Relaxed structures from a DFT study of these cases:
- MoO2Cl2 adsorbed on a full inhibitor layer of 1,3-diisopropylimidazol-2-ylidene (bound by IiPr → C9H15N2* + ½ H2; 2.0 per nm²) on bare Mo(110)
- the reaction MoO2Cl2 → MoOCl2* + O* at a full inhibitor layer of 1,3-diisopropylimidazol-2-ylidene (bound by IiPr → C9H15N2* + ½ H2; 2.0 per nm²) on bare Mo(110)
- the reaction MoO2Cl2 → MoO2Cl* + Cl* at a full inhibitor layer of 1,3-diisopropylimidazol-2-ylidene (bound by IiPr → C9H15N2* + ½ H2; 2.0 per nm²) on bare Mo(110)
- the reaction [C9H15N2]* + MoO2Cl2 → Cl* + [C9H15N2]MoO2Cl* at a full inhibitor layer of 1,3-diisopropylimidazol-2-ylidene (bound by IiPr → C9H15N2* + ½ H2; 2.0 per nm²) on bare Mo(110)
- the reaction MoO2Cl2 → MoO2Cl* + Cl* at a full inhibitor layer of 1,3-diisopropylimidazol-2-ylidene (bound by IiPr → C9H15N2* + ½ H2; 2.0 per nm²), less one molecule per cell, on bare Mo(110)

They can include metastable forms and reference structures, such as a clean host or a free molecule. Learned potentials proposed many of the starting structures, and made any amorphous part.

A slab (C27Cl2H45Mo89N6O2), relaxed in r2SCAN+rVV10 with the first 44 atoms held:
171
Lattice="12.9631 0 0 -6.1003 11.8623 0 0 0 27.5" pbc="T T F"
Mo 6.482 0 6
Mo 9.15 0.539 6
Mo 11.819 1.078 6
Mo 1.525 1.618 6
Mo 4.194 2.157 6
Mo 6.863 2.696 6
Mo 9.532 3.235 6
Mo -0.762 3.774 6
Mo 1.906 4.314 6
Mo 4.575 4.853 6
Mo 7.244 5.392 6
Mo -3.05 5.931 6
Mo -0.381 6.47 6
Mo 2.288 7.01 6
Mo 4.957 7.549 6
Mo 7.625 8.088 6
Mo -2.669 8.627 6
Mo 0 9.166 6
Mo 2.669 9.706 6
Mo 5.338 10.245 6
Mo -4.957 10.784 6
Mo -2.288 11.323 6
Mo 0 0 8.223
Mo 2.669 0.539 8.223
Mo 5.338 1.078 8.223
Mo 8.007 1.618 8.223
Mo 10.676 2.157 8.223
Mo 0.381 2.696 8.223
Mo 3.05 3.235 8.223
Mo 5.719 3.774 8.223
Mo 8.388 4.314 8.223
Mo -1.906 4.853 8.223
Mo 0.763 5.392 8.223
Mo 3.431 5.931 8.223
Mo 6.1 6.47 8.223
Mo 8.769 7.01 8.223
Mo -1.525 7.549 8.223
Mo 1.144 8.088 8.223
Mo 3.813 8.627 8.223
Mo 6.482 9.166 8.223
Mo -3.813 9.706 8.223
Mo -1.144 10.245 8.223
Mo 1.525 10.784 8.223
Mo 4.194 11.323 8.223
Mo 1.501 1.606 10.446
Mo 1.92 4.307 10.422
Mo 4.57 4.885 10.396
Mo 2.292 6.995 10.435
Mo 4.954 7.549 10.444
Mo -0.037 9.182 10.445
Mo 2.697 9.7 10.433
Mo 0.411 11.856 10.432
Mo 9.158 0.522 10.46
Mo 11.8 1.055 10.467
Mo 4.182 2.148 10.457
Mo 6.871 2.692 10.459
Mo 9.524 3.215 10.451
Mo -0.763 3.773 10.467
Mo 7.227 5.408 10.464
Mo -3.042 5.937 10.487
Mo -0.379 6.468 10.473
Mo 7.641 8.086 10.487
Mo -2.666 8.619 10.457
Mo 5.344 10.239 10.466
Mo -4.935 10.775 10.491
Mo -2.301 11.326 10.492
Mo 2.987 3.23 12.505
Mo 1.142 8.143 12.482
Mo 5.251 1.118 12.632
Mo 10.733 2.104 12.624
Mo 0.39 2.7 12.575
Mo 5.61 3.808 12.565
Mo -1.9 4.803 12.594
Mo 3.315 6.003 12.643
Mo 8.775 6.992 12.62
Mo 3.837 8.596 12.626
Mo -1.113 10.222 12.615
Mo 1.45 10.871 12.629
Mo -6.055 11.833 12.628
Mo 7.826 1.701 12.692
Mo 8.466 4.329 12.66
Mo 0.747 5.325 12.694
Mo 6.137 6.394 12.705
Mo -1.435 7.47 12.749
Mo 6.372 9.055 12.658
Mo -3.769 9.667 12.717
Mo 4.069 11.368 12.659
Mo 2.658 0.535 12.878
C 7.227 3.105 14.276
C 0.181 7.185 14.316
C 7.217 10.11 14.26
C 10.61 0.623 14.608
N 5.874 3.584 14.607
C 5.913 5.041 14.643
C 2.196 5.955 14.644
C 2.558 7.399 14.556
N 1.275 8.114 14.581
C 0.332 10.421 14.585
C 4.436 1.507 14.695
H 10.874 1.725 14.66
C 7.336 5.428 14.686
N 0.728 5.877 14.734
N 6.802 11.427 14.692
C 1.147 0.336 14.803
N 8.097 4.191 14.751
N -4.389 9.919 14.784
H -0.741 10.136 14.757
C -3.825 11.254 14.828
H 3.343 1.452 14.874
H 9.654 0.582 15.145
H 0.906 3.301 15.093
H 0.439 11.375 15.116
H 2.242 9.777 15.21
H 4.544 9.861 15.246
H 4.85 0.676 15.282
H 3.962 3.524 15.273
H 9.947 3.473 15.333
H 5.196 5.494 15.317
H 3.27 7.774 15.297
C 1.213 9.406 15.308
H 1.098 1.21 15.438
C 4.819 2.841 15.357
H 2.701 5.357 15.394
H 7.641 6.211 15.366
H -2.464 8.078 15.379
H -0.939 5.006 15.526
H -3.02 11.378 15.543
C 5.546 11.751 15.469
H -3.042 5.939 15.701
C 9.1 3.939 15.848
C 0.093 5.145 15.867
H 8.025 8.267 15.875
C -4.262 9.11 16.04
C 0.734 3.785 16.065
C 4.917 10.498 16.055
C -2.837 8.642 16.237
H 12.003 0.525 16.292
H -2.176 9.499 16.393
H 8.207 2.067 16.461
C 9.564 5.243 16.464
H 1.69 3.863 16.591
O 5.812 7.467 16.61
H 5.602 9.896 16.643
H 0.068 3.155 16.66
H 4.079 10.794 16.691
C 5.165 2.667 16.826
C 0.914 9.25 16.792
H 5.952 1.922 16.946
C 8.573 2.992 16.908
H -0.456 6.87 17.046
H -0.114 8.929 16.956
H -2.572 5.033 17.144
H 8.772 5.713 17.053
C 0.122 5.953 17.15
H -2.779 8.017 17.13
H 7.33 10.442 17.111
H 5.481 3.605 17.285
H 1.592 8.539 17.267
C -4.712 9.889 17.273
H 1.05 10.216 17.282
H 4.28 2.317 17.362
O 3.779 5.646 17.431
H 1.15 6.199 17.425
H 7.773 3.454 17.489
H 9.387 2.746 17.593
H -3.941 10.595 17.591
Mo 4.975 6.768 17.923
H -0.306 5.366 17.965
H 8.079 9.19 18.094
Cl 4.085 8.417 19.245
Cl 6.504 5.763 19.313

A slab (C27Cl2H45Mo89N6O2), relaxed in r2SCAN+rVV10 with the first 44 atoms held:
171
Lattice="12.9631 0 0 -6.1003 11.8623 0 0 0 27.5" pbc="T T F"
Mo 6.482 0 6
Mo 9.15 0.539 6
Mo 11.819 1.078 6
Mo 1.525 1.618 6
Mo 4.194 2.157 6
Mo 6.863 2.696 6
Mo 9.532 3.235 6
Mo -0.762 3.774 6
Mo 1.906 4.314 6
Mo 4.575 4.853 6
Mo 7.244 5.392 6
Mo -3.05 5.931 6
Mo -0.381 6.47 6
Mo 2.288 7.01 6
Mo 4.957 7.549 6
Mo 7.625 8.088 6
Mo -2.669 8.627 6
Mo 0 9.166 6
Mo 2.669 9.706 6
Mo 5.338 10.245 6
Mo -4.957 10.784 6
Mo -2.288 11.323 6
Mo 0 0 8.223
Mo 2.669 0.539 8.223
Mo 5.338 1.078 8.223
Mo 8.007 1.618 8.223
Mo 10.676 2.157 8.223
Mo 0.381 2.696 8.223
Mo 3.05 3.235 8.223
Mo 5.719 3.774 8.223
Mo 8.388 4.314 8.223
Mo -1.906 4.853 8.223
Mo 0.763 5.392 8.223
Mo 3.431 5.931 8.223
Mo 6.1 6.47 8.223
Mo 8.769 7.01 8.223
Mo -1.525 7.549 8.223
Mo 1.144 8.088 8.223
Mo 3.813 8.627 8.223
Mo 6.482 9.166 8.223
Mo -3.813 9.706 8.223
Mo -1.144 10.245 8.223
Mo 1.525 10.784 8.223
Mo 4.194 11.323 8.223
Mo 1.502 1.606 10.447
Mo 1.918 4.304 10.42
Mo 4.57 4.884 10.397
Mo 2.292 6.992 10.431
Mo -0.038 9.18 10.445
Mo 2.693 9.695 10.427
Mo 0.412 11.856 10.431
Mo 9.159 0.525 10.453
Mo 11.801 1.061 10.472
Mo 4.183 2.148 10.456
Mo 6.873 2.694 10.454
Mo 9.524 3.218 10.45
Mo -0.764 3.771 10.47
Mo 7.226 5.411 10.466
Mo -3.043 5.94 10.488
Mo -0.381 6.468 10.473
Mo 4.956 7.553 10.452
Mo 7.638 8.089 10.492
Mo -2.668 8.62 10.456
Mo 5.346 10.242 10.47
Mo -4.936 10.776 10.493
Mo -2.295 11.325 10.485
Mo 2.983 3.228 12.506
Mo 1.142 8.138 12.484
Mo 5.258 1.12 12.625
Mo 10.72 2.094 12.647
Mo 0.381 2.7 12.577
Mo 5.609 3.804 12.561
Mo 8.465 4.33 12.647
Mo -1.902 4.797 12.594
Mo 3.318 5.994 12.632
Mo 8.767 6.998 12.623
Mo 3.836 8.598 12.623
Mo -1.111 10.219 12.612
Mo 1.451 10.864 12.622
Mo 4.074 11.343 12.622
Mo -6.032 11.844 12.641
Mo 7.835 1.704 12.688
Mo 0.747 5.321 12.697
Mo 6.132 6.403 12.712
Mo -1.438 7.467 12.748
Mo 6.354 9.088 12.686
Mo -3.773 9.682 12.707
Mo 2.669 0.536 12.873
C 7.241 3.115 14.273
C 0.175 7.174 14.316
C 7.17 10.161 14.309
C 2.548 7.407 14.528
C 10.604 0.574 14.552
N 5.881 3.578 14.603
C 5.905 5.035 14.643
C 2.206 5.962 14.636
N 1.265 8.111 14.578
C 0.357 10.43 14.582
C 4.476 1.482 14.711
N 8.1 4.211 14.745
C 7.321 5.438 14.697
N 0.738 5.87 14.735
N 6.876 11.519 14.735
H 3.68 11.692 14.735
C 1.281 0.323 14.83
N -4.42 9.882 14.767
H -0.723 10.185 14.762
C -3.774 11.174 14.84
H 3.396 1.394 14.923
H 10.127 1.489 14.941
H 0.954 3.285 15.12
H 0.494 11.388 15.1
H 3.292 7.803 15.224
H 2.246 9.751 15.243
H 4.933 0.661 15.28
H 3.973 3.492 15.279
H 9.976 3.521 15.278
H 5.178 5.481 15.313
C 1.208 9.398 15.315
C 4.843 2.824 15.363
H 2.719 5.373 15.388
H 7.612 6.203 15.403
H -2.186 8.455 15.377
C 11.783 0.244 15.461
H 1.308 1.199 15.464
H -0.907 4.962 15.529
H 8.301 8.002 15.537
H -2.933 11.248 15.516
H -3.015 5.976 15.638
H 12.189 1.196 15.816
C 9.132 3.975 15.815
C 0.119 5.131 15.872
C -4.239 8.936 15.918
C 0.795 3.79 16.084
C -2.776 8.743 16.251
H 4.977 10.257 16.323
C 9.604 5.285 16.413
O 5.213 7.662 16.397
H 8.293 2.084 16.452
H 1.758 3.9 16.589
C 5.244 11.267 16.649
H 0.156 3.164 16.712
H -2.349 9.648 16.692
C 5.206 2.67 16.831
C 0.873 9.237 16.79
H 6.011 1.943 16.947
C 8.642 3.021 16.888
H -0.161 8.924 16.927
H 8.822 5.755 17.013
H -0.463 6.855 17.036
H -2.69 7.953 16.999
H 6.884 9.352 16.955
H -2.521 5.08 17.079
C 7.951 9.376 17.145
H 4.359 11.729 17.091
C 0.124 5.946 17.15
H 5.508 3.62 17.276
H 1.534 8.518 17.278
H 1.005 10.2 17.287
H 4.335 2.308 17.38
H 1.146 6.203 17.437
H 6.01 11.2 17.419
H 7.837 3.468 17.473
O 3.662 5.563 17.544
H -4.711 10.382 17.454
H 9.469 2.802 17.569
Mo 4.784 6.824 17.823
H -0.306 5.357 17.964
H 8.163 8.695 17.971
Cl 6.672 5.998 18.856
Cl 4.022 8.318 19.388

A slab (C27Cl2H45Mo89N6O2, net moment 0.9 μB), relaxed in r2SCAN+rVV10 with the first 44 atoms held:
171
Lattice="12.9631 0 0 -6.1003 11.8623 0 0 0 27.5" pbc="T T F"
Mo 6.482 0 6
Mo 9.15 0.539 6
Mo 11.819 1.078 6
Mo 1.525 1.618 6
Mo 4.194 2.157 6
Mo 6.863 2.696 6
Mo 9.532 3.235 6
Mo -0.762 3.774 6
Mo 1.906 4.314 6
Mo 4.575 4.853 6
Mo 7.244 5.392 6
Mo -3.05 5.931 6
Mo -0.381 6.47 6
Mo 2.288 7.01 6
Mo 4.957 7.549 6
Mo 7.625 8.088 6
Mo -2.669 8.627 6
Mo 0 9.166 6
Mo 2.669 9.706 6
Mo 5.338 10.245 6
Mo -4.957 10.784 6
Mo -2.288 11.323 6
Mo 0 0 8.223
Mo 2.669 0.539 8.223
Mo 5.338 1.078 8.223
Mo 8.007 1.618 8.223
Mo 10.676 2.157 8.223
Mo 0.381 2.696 8.223
Mo 3.05 3.235 8.223
Mo 5.719 3.774 8.223
Mo 8.388 4.314 8.223
Mo -1.906 4.853 8.223
Mo 0.763 5.392 8.223
Mo 3.431 5.931 8.223
Mo 6.1 6.47 8.223
Mo 8.769 7.01 8.223
Mo -1.525 7.549 8.223
Mo 1.144 8.088 8.223
Mo 3.813 8.627 8.223
Mo 6.482 9.166 8.223
Mo -3.813 9.706 8.223
Mo -1.144 10.245 8.223
Mo 1.525 10.784 8.223
Mo 4.194 11.323 8.223
Mo 1.5 1.607 10.447
Mo 1.92 4.305 10.42
Mo 4.57 4.886 10.398
Mo 2.292 6.995 10.432
Mo 4.953 7.549 10.444
Mo -0.038 9.182 10.443
Mo 2.698 9.7 10.433
Mo 0.412 11.855 10.432
Mo 9.159 0.522 10.459
Mo 11.8 1.056 10.466
Mo 4.182 2.147 10.457
Mo 6.871 2.691 10.458
Mo 9.523 3.216 10.451
Mo -0.763 3.774 10.468
Mo 7.226 5.407 10.465
Mo -3.042 5.938 10.489
Mo -0.38 6.468 10.472
Mo 7.641 8.085 10.487
Mo -2.666 8.619 10.457
Mo 5.345 10.238 10.465
Mo -4.936 10.775 10.49
Mo -2.301 11.327 10.492
Mo 2.988 3.23 12.506
Mo 1.143 8.143 12.478
Mo 5.252 1.117 12.631
Mo 10.733 2.103 12.623
Mo 0.391 2.699 12.575
Mo 5.611 3.805 12.566
Mo -1.9 4.803 12.595
Mo 3.318 5.999 12.637
Mo 8.774 6.993 12.62
Mo 3.835 8.595 12.625
Mo -1.114 10.221 12.616
Mo 1.45 10.869 12.629
Mo -6.056 11.833 12.627
Mo 7.828 1.699 12.691
Mo 8.465 4.328 12.659
Mo 0.75 5.327 12.696
Mo 6.136 6.394 12.703
Mo -1.435 7.471 12.748
Mo 6.37 9.056 12.656
Mo -3.77 9.668 12.717
Mo 4.07 11.37 12.66
Mo 2.659 0.534 12.879
C 7.229 3.101 14.277
C 0.179 7.183 14.314
C 7.215 10.111 14.257
C 10.609 0.628 14.606
N 5.874 3.574 14.607
C 5.909 5.029 14.639
C 2.192 5.953 14.64
C 2.556 7.395 14.552
N 1.275 8.112 14.576
C 0.332 10.418 14.583
C 4.432 1.5 14.69
H 10.876 1.729 14.66
C 7.329 5.422 14.686
N 0.726 5.876 14.733
N 6.798 11.427 14.69
C 1.144 0.334 14.804
N 8.096 4.191 14.75
N -4.393 9.918 14.782
H -0.742 10.133 14.756
C -3.829 11.253 14.829
H 3.338 1.449 14.868
H 9.654 0.589 15.144
H 0.9 3.297 15.09
H 0.438 11.371 15.115
H 2.242 9.774 15.209
H 4.529 9.866 15.236
H 4.84 0.666 15.276
H 3.965 3.517 15.28
H 9.945 3.475 15.34
H 5.185 5.482 15.305
H 3.271 7.765 15.292
C 1.213 9.403 15.306
H 1.095 1.209 15.439
C 4.819 2.83 15.357
H 2.702 5.355 15.388
H 7.626 6.209 15.366
H -2.46 8.083 15.38
H -0.941 5.006 15.528
H -3.026 11.376 15.545
C 5.541 11.75 15.467
H -3.049 5.947 15.691
C 9.098 3.946 15.852
C 0.092 5.143 15.867
H 8.023 8.261 15.869
C -4.266 9.105 16.038
C 4.909 10.497 16.047
C 0.734 3.783 16.062
C -2.839 8.645 16.237
H 11.998 0.52 16.292
H -2.183 9.504 16.398
H 8.204 2.079 16.479
C 9.559 5.255 16.458
O 5.825 7.487 16.53
H 1.692 3.863 16.582
H 5.591 9.885 16.628
H 0.072 3.155 16.663
H 4.075 10.791 16.688
C 5.168 2.648 16.825
C 0.913 9.246 16.789
H 5.957 1.904 16.939
C 8.566 3.009 16.918
H 8.767 5.725 17.045
H -0.115 8.923 16.952
H -2.576 5.051 17.138
H -0.45 6.867 17.051
H -2.782 8.018 17.129
H 7.316 10.428 17.107
C 0.127 5.95 17.151
H 5.478 3.584 17.29
H 1.593 8.538 17.266
C -4.725 9.878 17.271
H 1.046 10.213 17.279
H 4.284 2.292 17.358
O 3.782 5.603 17.353
H 1.157 6.191 17.423
H 7.764 3.477 17.49
H 9.377 2.772 17.611
H -3.958 10.585 17.598
Mo 4.97 6.756 17.826
H -0.3 5.362 17.966
H 8.061 9.175 18.086
Cl 4.086 8.389 19.201
Cl 6.512 5.798 19.263

A slab (C27Cl2H45Mo89N6O2), relaxed in r2SCAN+rVV10 with the first 44 atoms held:
171
Lattice="12.9631 0 0 -6.1003 11.8623 0 0 0 27.5" pbc="T T F"
Mo 6.482 0 6
Mo 9.15 0.539 6
Mo 11.819 1.078 6
Mo 1.525 1.618 6
Mo 4.194 2.157 6
Mo 6.863 2.696 6
Mo 9.532 3.235 6
Mo -0.762 3.774 6
Mo 1.906 4.314 6
Mo 4.575 4.853 6
Mo 7.244 5.392 6
Mo -3.05 5.931 6
Mo -0.381 6.47 6
Mo 2.288 7.01 6
Mo 4.957 7.549 6
Mo 7.625 8.088 6
Mo -2.669 8.627 6
Mo 0 9.166 6
Mo 2.669 9.706 6
Mo 5.338 10.245 6
Mo -4.957 10.784 6
Mo -2.288 11.323 6
Mo 0 0 8.223
Mo 2.669 0.539 8.223
Mo 5.338 1.078 8.223
Mo 8.007 1.618 8.223
Mo 10.676 2.157 8.223
Mo 0.381 2.696 8.223
Mo 3.05 3.235 8.223
Mo 5.719 3.774 8.223
Mo 8.388 4.314 8.223
Mo -1.906 4.853 8.223
Mo 0.763 5.392 8.223
Mo 3.431 5.931 8.223
Mo 6.1 6.47 8.223
Mo 8.769 7.01 8.223
Mo -1.525 7.549 8.223
Mo 1.144 8.088 8.223
Mo 3.813 8.627 8.223
Mo 6.482 9.166 8.223
Mo -3.813 9.706 8.223
Mo -1.144 10.245 8.223
Mo 1.525 10.784 8.223
Mo 4.194 11.323 8.223
Mo 1.501 1.613 10.442
Mo 9.524 3.213 10.446
Mo 1.923 4.305 10.408
Mo 4.581 4.888 10.403
Mo 7.231 5.386 10.447
Mo 2.293 6.993 10.434
Mo -2.673 8.627 10.444
Mo -0.033 9.176 10.45
Mo 2.69 9.69 10.443
Mo 0.413 11.848 10.428
Mo 9.159 0.515 10.457
Mo 11.801 1.059 10.456
Mo 4.188 2.145 10.455
Mo 6.872 2.687 10.456
Mo -0.766 3.782 10.462
Mo -3.053 5.938 10.485
Mo -0.384 6.477 10.469
Mo 4.955 7.549 10.469
Mo 7.627 8.079 10.502
Mo 5.348 10.236 10.487
Mo -4.934 10.78 10.485
Mo -2.298 11.327 10.485
Mo 2.993 3.236 12.501
Mo 1.147 8.137 12.531
Mo 0.06 0 12.618
Mo 5.263 1.106 12.628
Mo 10.733 2.115 12.605
Mo 0.391 2.715 12.567
Mo 5.617 3.8 12.58
Mo -1.919 4.798 12.593
Mo 3.283 5.934 12.614
Mo 8.779 6.996 12.606
Mo -1.115 10.219 12.609
Mo 1.453 10.863 12.641
Mo 7.841 1.683 12.676
Mo 8.464 4.324 12.653
Mo 0.734 5.325 12.688
Mo -1.483 7.481 12.721
Mo 3.812 8.585 12.653
Mo 6.404 9.137 12.687
Mo -3.779 9.683 12.703
Mo 4.072 11.379 12.662
Mo 6.087 6.364 12.757
Mo 2.681 0.57 12.878
C 7.267 10.272 14.214
C 7.28 3.059 14.272
C 0.044 7.174 14.304
C 10.614 0.671 14.587
H 10.787 1.792 14.626
N 5.932 3.533 14.615
C 2.065 5.959 14.626
C 2.38 7.408 14.562
Cl 5.483 7.92 14.625
N 1.114 8.103 14.629
C 0.284 10.449 14.582
C 4.456 1.496 14.69
C 5.968 4.98 14.665
C 7.392 5.371 14.69
N 0.601 5.859 14.713
H -0.812 10.243 14.734
N 6.844 11.562 14.695
C 1.208 0.442 14.818
H 3.359 1.498 14.847
N 8.153 4.141 14.752
N -4.371 10.022 14.776
C -3.786 11.343 14.846
H 9.657 0.57 15.114
H 0.732 3.278 15.053
H 0.43 11.407 15.096
H 4.816 0.637 15.269
H 10.037 3.477 15.29
H 3.106 7.79 15.271
H 2.118 9.715 15.33
H 1.175 1.325 15.44
C 4.896 2.791 15.386
H 4.056 3.499 15.383
H 2.583 5.357 15.367
H 5.267 5.421 15.381
H 7.708 6.16 15.36
H -2.63 8.02 15.371
C 1.068 9.399 15.358
C 11.693 0.043 15.474
H -1.058 5.001 15.517
H 4.38 10.125 15.509
H -2.98 11.445 15.56
H -3.008 5.914 15.741
C 9.179 3.894 15.828
C -0.023 5.128 15.85
H 7.904 8.424 15.884
C 0.605 3.762 16.032
C -4.318 9.213 16.04
H 12.062 0.763 16.217
C -2.939 8.627 16.225
C 4.987 10.712 16.198
H -2.213 9.434 16.343
H 8.335 1.983 16.399
H 1.577 3.827 16.527
C 9.6 5.192 16.479
H -0.055 3.144 16.645
H 5.714 10.042 16.65
C 5.315 2.546 16.824
C 0.67 9.26 16.819
H 6.094 1.783 16.869
C 8.704 2.896 16.866
H -0.36 8.926 16.919
H -0.563 6.843 17.049
H 4.328 11.079 16.988
H 8.787 5.63 17.059
C 0.034 5.937 17.131
H -2.912 8.02 17.133
H -5.496 10.736 17.1
H -2.546 4.985 17.17
H 5.673 3.462 17.297
H 1.337 8.576 17.342
C -4.681 10.039 17.275
H 0.756 10.241 17.293
H 4.451 2.199 17.393
H 1.066 6.199 17.372
H 9.547 2.638 17.512
H 7.918 3.322 17.491
O 3.462 5.097 17.488
O 3.588 7.971 17.461
H -3.819 10.61 17.624
Mo 4.395 6.503 17.812
H -0.353 5.342 17.961
H 7.98 9.364 18.078
Cl 6.631 6.447 18.368

A slab (C27Cl2H45Mo89N6O2), relaxed in r2SCAN+rVV10 with the first 44 atoms held:
171
Lattice="12.9631 0 0 -6.1003 11.8623 0 0 0 27.5" pbc="T T F"
Mo 6.482 0 6
Mo 9.15 0.539 6
Mo 11.819 1.078 6
Mo 1.525 1.618 6
Mo 4.194 2.157 6
Mo 6.863 2.696 6
Mo 9.532 3.235 6
Mo -0.762 3.774 6
Mo 1.906 4.314 6
Mo 4.575 4.853 6
Mo 7.244 5.392 6
Mo -3.05 5.931 6
Mo -0.381 6.47 6
Mo 2.288 7.01 6
Mo 4.957 7.549 6
Mo 7.625 8.088 6
Mo -2.669 8.627 6
Mo 0 9.166 6
Mo 2.669 9.706 6
Mo 5.338 10.245 6
Mo -4.957 10.784 6
Mo -2.288 11.323 6
Mo 0 0 8.223
Mo 2.669 0.539 8.223
Mo 5.338 1.078 8.223
Mo 8.007 1.618 8.223
Mo 10.676 2.157 8.223
Mo 0.381 2.696 8.223
Mo 3.05 3.235 8.223
Mo 5.719 3.774 8.223
Mo 8.388 4.314 8.223
Mo -1.906 4.853 8.223
Mo 0.763 5.392 8.223
Mo 3.431 5.931 8.223
Mo 6.1 6.47 8.223
Mo 8.769 7.01 8.223
Mo -1.525 7.549 8.223
Mo 1.144 8.088 8.223
Mo 3.813 8.627 8.223
Mo 6.482 9.166 8.223
Mo -3.813 9.706 8.223
Mo -1.144 10.245 8.223
Mo 1.525 10.784 8.223
Mo 4.194 11.323 8.223
Mo 1.504 1.613 10.444
Mo 9.523 3.216 10.448
Mo 1.921 4.304 10.409
Mo 4.581 4.889 10.406
Mo 2.293 6.992 10.434
Mo -2.673 8.629 10.444
Mo -0.033 9.175 10.45
Mo 2.686 9.685 10.433
Mo 0.413 11.849 10.427
Mo 9.16 0.516 10.451
Mo 11.802 1.066 10.46
Mo 4.188 2.146 10.457
Mo 6.874 2.689 10.453
Mo -0.769 3.777 10.466
Mo 7.23 5.389 10.453
Mo -3.054 5.94 10.484
Mo -0.387 6.475 10.467
Mo 4.955 7.549 10.476
Mo 7.626 8.082 10.507
Mo 5.347 10.235 10.489
Mo -4.934 10.782 10.482
Mo -2.292 11.327 10.48
Mo 2.987 3.234 12.505
Mo 1.145 8.128 12.518
Mo 0.085 0 12.618
Mo 5.271 1.109 12.619
Mo 10.718 2.097 12.636
Mo 0.38 2.71 12.57
Mo 5.615 3.8 12.582
Mo 8.459 4.327 12.641
Mo -1.924 4.79 12.59
Mo 3.279 5.936 12.619
Mo 8.78 7.002 12.606
Mo -1.104 10.216 12.609
Mo 1.458 10.855 12.631
Mo 4.075 11.35 12.613
Mo 7.848 1.687 12.675
Mo 0.728 5.323 12.689
Mo -1.48 7.482 12.722
Mo 3.813 8.569 12.663
Mo 6.4 9.157 12.701
Mo -3.774 9.707 12.687
Mo 6.095 6.375 12.779
Mo 2.695 0.571 12.885
C 7.259 10.293 14.244
C 7.28 3.072 14.27
C 0.059 7.164 14.302
C 10.637 0.589 14.539
N 5.923 3.523 14.617
C 2.067 5.93 14.626
C 2.402 7.373 14.571
N 1.142 8.084 14.619
C 0.328 10.436 14.581
C 4.491 1.455 14.698
N 8.136 4.173 14.745
C 5.934 4.97 14.676
C 7.345 5.387 14.704
N 0.603 5.845 14.715
Cl 5.466 7.974 14.654
H -0.766 10.249 14.749
N 6.942 11.618 14.726
H 3.748 11.673 14.738
N -4.374 9.958 14.754
C 1.354 0.396 14.876
H 3.401 1.425 14.877
H 10.125 1.484 14.926
C -3.723 11.236 14.883
H 0.664 3.231 15.088
H 0.496 11.396 15.087
H 4.889 0.604 15.264
H 10.045 3.552 15.256
H 3.117 7.743 15.299
C 1.112 9.38 15.349
H 2.166 9.687 15.309
C 11.836 0.328 15.442
C 4.906 2.759 15.39
H 4.051 3.448 15.388
H 2.58 5.317 15.36
H 5.226 5.4 15.389
H 7.637 6.159 15.401
H 8.346 8.031 15.41
H -2.166 8.546 15.419
H 1.383 1.275 15.503
H -1.06 5.001 15.526
H -2.868 11.287 15.539
H 12.219 1.304 15.75
H -3.044 5.991 15.694
C 9.181 3.953 15.806
C -0.024 5.124 15.856
C -4.251 8.956 15.866
C 0.597 3.757 16.05
C -2.805 8.781 16.273
H 8.4 2.021 16.401
C 9.587 5.267 16.443
H 5 10.394 16.411
H 1.593 3.826 16.495
H -0.036 3.176 16.726
C 5.333 11.401 16.676
C 5.339 2.528 16.827
C 0.731 9.244 16.814
H 6.799 9.28 16.83
H -2.428 9.674 16.778
H 6.135 1.781 16.868
C 8.742 2.951 16.857
H -0.306 8.937 16.927
H 8.773 5.689 17.035
H -0.533 6.859 17.038
H -2.739 7.959 16.987
H 10.59 0.049 17.146
H -2.546 5.08 17.125
C 0.039 5.939 17.133
C 7.859 9.309 17.067
H 5.682 3.451 17.296
H 1.389 8.543 17.327
H 0.848 10.221 17.29
H 4.488 2.161 17.402
O 3.406 5.094 17.416
H 1.076 6.177 17.381
H -4.84 10.299 17.448
H 6.135 11.331 17.408
H 9.594 2.728 17.504
H 7.944 3.358 17.479
O 3.803 7.948 17.458
Mo 4.413 6.406 17.887
H 8.041 8.585 17.863
H -0.369 5.359 17.963
Cl 6.573 6.057 18.601
